First-principles data

A surface Hf atom (bonded to 4 F and 4 O; 2.2 Å below the adsorbate-free surface's top heavy atom) beside reacted AlHMe2 (split into CH3Al (on F) and CH4 (with no bond to the surface)) on HfO2(-111) (monoclinic, fluorinated, F coverage 18.3 nm⁻²) (adsorption density 0.76 nm⁻²) was studied in r²SCAN ΔSCF on r²SCAN+rVV10 geometries (remark: its lab check passed, but had no case like this; the surface is metastable, as it has a lower form; other products may be lower; less sure for a transition metal in a compound), where its Hf 4f7/2 XPS shift due to initial-state effects, measured from the substrate's own peak equals 0.81 eV.